Computed values

r2SCAN+D3(BJ) predicts that a free-standing 2D crystal of monoclinic Hf2TiS3Se3 [Cm] (1L) has an ionization energy of 5.94 eV. HSE06 predicts that a sheet of CuInTe2 [P-4m2] (2 layers) has an ionization energy of 4.93 eV. PBEsol predicts that the tetragonal GeO2 (101) surface (thickness t = 7.3 Å) has an ionization energy of 7.32 eV. Experimentally, AlN (P63mc) has an ionisation energy of 9.5 eV (air-exposed epitaxial film, unchanged after sputter and anneal, synchrotron ARUPS). HSE06@PBE gives the B1 AlN (001) surface (thickness t = 18.2 Å) an ionization energy of 5.54 eV. MS2 predicts that the trigonal GaAl2P3 (11-20) surface [P3m1] (thickness t = 7.8 Å) has an ionization energy of 5.95 eV. PBEsol predicts that the (11-20) surface of In3Al2P3As2 [R3m] (4.1 Å film) has an ionization energy of 5.55 eV. r2SCAN predicts that the tetragonal Pb5S4Se (110) surface [I4/mmm] (thickness t = 11.8 Å) has an ionization energy of 4.39 eV. HSE06 gives the orthorhombic Ge2Si (100) surface [Pmn21] (film thickness: 4.0 Å, termination: H) an ionization energy of 5.48 eV.